Compound; Space group; System; Theory; Remark; Result
β-MoGe2; -; Cd substitutional on Ge, on 1 of 18 sublattice sites; r2SCAN+SOC; -; substitution energy 1.46 eV
ZrNi2Si2; I4/mmm; Co substitutional on Ni, on 1 of 10 sublattice sites; BLYP; doubtful: it includes the strain energy of another functional's geometry; substitution energy 0.14 eV
MoB; C2/c; Zr substituting for Mo, 1 in 14; DFT (PBEsol); -; mean density of states in a window of roughly ±0.4 eV centred on EF 0.420 states/eV per atom
VZn2Ga; P4/mmm; neutral Ga vacancy defect, 32-atom simulation cell, with respect to the elemental phases; r2SCAN meta-GGA; -; formation energy E_f 2.00 eV
WTi2VC4(11-20); R3m; slab thickness = 7.5 Å; HSE06 hybrid DFT; -; work function 4.05 eV
NaAgGa2S4; I-4; neutral Ag antisite on the Ga site (site 1 of 2), supercell size: 32 atoms; r2SCAN meta-GGA; -; "total spin magnetic moment of the cell 1.998 Bohr magnetons; largest local spin magnetic moment μ_spin 0.267 Bohr magnetons"
chalcopyrite-type ZnGeP2; -; Pb substitutional on Zn, on 1 of 8 sublattice sites; DFT (PBEsol); -; computed energy gap between occupied and unoccupied states 0.000 eV
NaTlS3; Cm; neutral Na vacancy defect, supercell size: 30 atoms; HSE06 hybrid DFT; -; "computed largest energy gap near the Fermi level 1.689 eV; computed energy gap between occupied and unoccupied states 0.000 eV"
NbMnFeAl; F-43m; -; DFT (PBEsol); -; wavenumber of the lowest-lying optical phonon at the Brillouin zone centre (negative if imaginary) 235.0 cm-1
Ba2CuAg3O4; C2/m; -; r2SCAN meta-GGA; -; "reciprocal of the direction-averaged inverse hole effective mass 0.844 m₀; median energy of optical transitions 5.460 eV; energy relative to the composition-weighted average of BaCu2O2 and BaAg2O2 in their I41/amd forms -3.074 meV per atom"
A15 V3Pt; Pm-3n; Sb substitutional on Pt, on 1 of 8 sublattice sites; PET-MAD-S 1.6 (machine-learned potential); -; substitution energy 1.07 eV
BaCu2GaS4(1 0 0); I-42m; slab thickness = 9.5 Å; r2SCAN+D3(BJ)-ATM+SOC; -; computed band gap Eg 0.00 eV